Calculated properties

compound	case	theory	¹⁴N Fermi contact hyperfine constant [MHz]	dipolar hyperfine coupling T of ¹⁴N (A∥ = A$_{iso}$ + 2T) [MHz]	e²Qq/h (¹⁴N) [MHz]	Voronoi spin population of the atom [electrons]
2H-AlN	nitrogen self-interstitial complexed with a scandium-on-aluminum substitution (N$_\text{i}$–Sc$_\text{Al}$), charge +1, spin 1, about Cs symmetry, nucleus: N with 1 N at 1.26 Å, 1 Al at 1.83 Å and 1 Sc at 2.14 Å, part of the defect and with the most spin	PBEsol on HSE06 geometries	6.65	-11.4	-0.71	0.837